DFT results

Compound & Symmetry & Method & Remark & Formation enthalpy [eV per atom] \\
\hline
Ti$_{3}$Nb$_{2}$VGeSi$_{2}$ & #38 & HSE06 hybrid DFT & doubtful: it includes the strain energy of another functional's geometry & -0.65 \\